Simulation summary

The reaction O-H* + Zn(iPr)2 → O-Zn(iPr)* + C3H8 (first ligand exchange) on hydroxylated wurtzite ZnO(0001) with 5.6 bridging OH/nm² (1.08 nm² supercell) was studied in r2SCAN+rVV10 (remark: not checked against measurements; the polar slab has an unscreened field), where its adsorption energy before reaction (negative if bound) equals -1.35 eV, its reaction energy from separated reactants to separated products equals -1.73 eV, its energy of reaction from isolated reactants to adsorbed products, before any product desorbs equals -2.18 eV and its product desorption energy equals 0.45 eV.
interstitial H in amorphous In-Ga-Sn oxide (In:Ga:Sn = 1:1:1) (12 sampled sites that can trap electrons, Fermi level at the conduction band minimum) was studied in r²SCAN (remark: a learned potential made the glass; not checked against measurements), where its fraction of sites for which q = +1 is the stable charge state equals 100 %.
Li_i at the 90° P-core Shockley partial in InP (F-43m) (Burgers vector 1/6⟨112⟩, line along ⟨110⟩, glide plane (111), core structure: glide set, with the double-period reconstruction, one defect per 16.7 Å of line) was studied in HSE06 on r2SCAN geometries (remark: the same calculation in r2SCAN missed its lab check in Si; includes the potential of a charged line, which depends on the cell), where its segregation energy to the dislocation with EF at VBM + 0.55 eV, sign chosen so that positive means attraction equals -0.11 eV and its segregation energy to the dislocation with EF at VBM + 1.35 eV, sign chosen so that positive means attraction equals 0.75 eV.
Within detailed balance with unit sticking on optB88-vdW//rev-vdW-DF2, Ru(CO)4 adsorbed on the Al/Ru-terminated RuAl(110) surface (remark: the same calculation in rev-vdW-DF2 missed its lab check on binding energies; a bond is so stretched that an adsorbate may be little more than its pieces; a ligand is bound by another atom than usual) is found to have a log10 of the desorption rate constant in s⁻¹ at 200 °C of -32.3, a log10 of the desorption rate constant in s⁻¹ at 300 °C of -23.1 and a log10 of the desorption rate constant in s⁻¹ at 400 °C of -16.6.
Within HSE06, a sulfur dopant on a nitrogen site next to a nitrogen vacancy defect in AlN (charge -1, spin 1/2, about C1 symmetry, nucleus: N with 4 Al at 1.86 to 1.97 Å, 4.7 Å from the atom with the most spin) is found to have an integrated p spin density inside the atomic PAW sphere of 0.021 electrons.
SiC (polytype 3C, space group F-43m, dopant Zn, C-site dopant occupancy 6.25%, concentration 3.0×10²¹ cm⁻³) (neutral dopants in a periodic supercell, undoped r2SCAN lattice parameters, without SOC) was studied in r²SCAN (remark: not checked against measurements), where its CBM energy of the doped crystal relative to the pristine CBM, after alignment at the host cores equals 0.172 eV, its retained spectral weight at the conduction band minimum (CBM) equals 91 %, its zinc character of the conduction band edge equals 6.6 % and its CBM spin splitting (minority − majority) equals 0.074 eV.
Within r²SCAN, interstitial nitrogen (N_i) diffusion in AlCV2 (P6_3/mmc) ((001) in-plane diffusion, highest-lying saddle configuration, nitrogen neighboured by 2 Al and 1 V) is found to have a minimum N-Al distance of 1.84 Å, a minimum N-V distance of 1.88 Å, a distance from N to the nearest ideal Al lattice site of 1.55 Å and a N hop length of 1.90 Å.
Within r²SCAN, an O atom (bonded to 3 Ga at 1.85 to 1.91 Å) in a-InGaZnO (In:Ga:Zn = 1:4:1) (defect-free, melt-quenched sample 8) (remark: such values missed their lab check; a learned potential made the glass) is found to have an oxygen-17 quadrupolar coupling C_Q of 4.72 MHz and an electric field gradient asymmetry parameter of 0.23.
an O vacancy near the interface of amorphous HfO2 on amorphous In2O3 (5.0 Å into the amorphous In2O3 from interface 1, at a site bonded to 4 In, Fermi level at the VBM of amorphous In2O3, against O2 molecules) was studied in HISS (remark: one site in one model; not checked against measurements), where its formation energy, charge state 0 equals 3.41 eV.
Within PBEsol, the band of the bend of OH bonded to Si (mixed with the Si-O stretch of OH bonded to Si; one mode per cell) at the reacting site after the step H2O(g) → OH* + H* (at the two atoms of one dimer (bare Si and bare Ge)) on clean Si(001)-2×1 (2.4 nm² cell) (remark: the product may have lower forms) is found to have a harmonic frequency ω of 778 cm^-1.
Within RPBE on rescaled r2SCAN geometries, interstitial phosphorus (P_i) diffusion in Si2Ti (Cmcm) (in its equilibrium configuration P kicks out a host Si atom and occupies its site) (remark: not checked against measurements; the lowest interstitial has a host atom off its site, which may take a high barrier to reach; in the undisturbed crystal it would dissolve less, bind to vacancies more strongly and perhaps move faster; a lower path may have been missed; reaching this path from the most stable site may cost more) is found to have a diffusion barrier in the (010) plane without zero-point correction of 1.15 eV and an Em in the (010) plane (incl. r2SCAN ZPE) of 1.14 eV.
An O atom (bonded to C) of gaseous carbon monoxide (CO) (single molecule in vacuum) was studied in CCSD(T) with a fixed core hole on r2SCAN+rVV10 geometries, where its O 1s binding energy shift relative to O bonded to 2 H in gas-phase H2O equals 2.77 eV.